crystal; space group; system; method; net spin moment [μ_B/atom]; observed
Co4NbTi; F-43m, no. 216; (001) plane strained biaxially by +1.5%; LDA; 0.02; -
L10 FeNi; -; (001) plane strained biaxially by +1%; r2SCAN; 1.74; unstrained Fe0.5Ni0.5 (alloy, Fm-3m): saturation moment per atom = 1.56 μB (single crystal, 300 K, disordered, volume magnetization)
copper cobalt tin selenide; C2, no. 5; (001) plane strained biaxially by +3%; r2SCAN; 0.00; -
ordered MgCuSi0.5Ge0.5O4; Imm2, no. 44; -; PBEsol; 0.14; -
AlCoO6Y2; Pmm2, no. 25; fixed Bi2CoAlO6 cell; rev-vdW-DF2; 0.39; -
CoPb2S4Zn; P4/mmm, no. 123; -; r2SCAN; 0.26; -
bcc Fe; Im-3m; +4.5% biaxial strain in the (111) plane; PBEsol; 2.25; unstrained Fe (Im-3m): saturation moment per atom = 2.22 μB (bulk)
L21 Co2FeGa; -; -; LDA; 1.22; saturation moment per atom = 1.3 μB (low temperature compared to Tc, SQUID magnetometry)